First-principles data

Crystal  Case  Method  Remark  Result
GaN(10-10), with one NH2 on each top Ga and one H on each top N  reaction N-H* + TiCl4 → N-TiCl3* + HCl (first ligand exchange), 0.99 nm² cell  RPBE//r2SCAN+rVV10  r2SCAN+rVV10 missed its lab check on barriers; a higher saddle may lie on the way  ΔE‡, largest minimum-to-saddle rise 0.78 eV; transition-state energy relative to the separated reactants 0.60 eV; reverse activation energy from an intermediate 0.62 eV; effective activation barrier E_eff (maximum height of any state above any preceding state, desorption included) 0.78 eV
gas-phase TS for protolytic formation of MoO(NH2)3Cl from MoO(NH2)2Cl2 and NH3 with release of HCl  singlet pathway, elementary step 1 of 2  ωB97X-D3(BJ)  -  absolute frequency of the imaginary mode 133 cm-1; Hirshfeld partial charge summed over the first reactant's atoms -0.20 e